Simulation summary

| Crystal | Space group | Method | Calculated energy band gap [eV] |
|---|---|---|---|
| BiNbSe₄ | Cm, no. 8 | DFT (PBE) | 0.00 |